Computed values

cubic Al in Fm-3m, Si-N pair (Si on Al's site and interstitial N), periodic simulation cell of 108 sites; PBEsol on rescaled r2SCAN geometries (remark: not checked against measurements; takes r2SCAN's k-mesh correction, which is too large for this functional; only an order of magnitude, with no vibrational entropy); log10 of the equilibrium pairing constant (the pairs' concentration over the product of the lone atoms', all per host atom, in dilute solution at 100 °C) 1.6; log10 of the equilibrium pairing constant (the pairs' concentration over the product of the lone atoms', all per host atom, in dilute solution at 400 °C) 1.4
cubic Cu in Fm-3m, Ti-N pair (Ti on Cu's site and interstitial N), periodic simulation cell of 108 sites; RPBE on rescaled r2SCAN geometries (remark: not checked against measurements; only an order of magnitude, with no vibrational entropy); log10 of the equilibrium pairing constant (the pairs' concentration over the product of the lone atoms', all per host atom, in dilute solution at 100 °C) 20.4; log10 of the equilibrium pairing constant (the pairs' concentration over the product of the lone atoms', all per host atom, in dilute solution at 400 °C) 11.7